Computed values

According to PET-MAD-S 1.6 (machine-learned potential), IrMoTi2Si4 (Pm) (biaxially strained by -3% in the (001) plane) has a volume of 14.0 A^3/atom.
At the PBE level, Co2MoHfSi2 (Pmc2_1) (biaxially strained by -0.75% in the (001) plane) shows a computed band gap of 0.00 eV.
According to LDA, TlNaF4 (R-3m) (remark: without LO-TO splitting) has a highest Γ-point phonon frequency of 453 cm-1.
At the PBEsol level, B4N3As (Pmm2) (biaxially strained by +0.5% in the (100) plane) shows a cell length a of 2.738 Å, a lattice parameter b of 5.661 Å, a unit-cell edge length c of 3.914 Å, a density of 4.384 g/cm3, a mean NN distance of 1.652 Å and a minimum first-shell distance around B of 1.570 Å.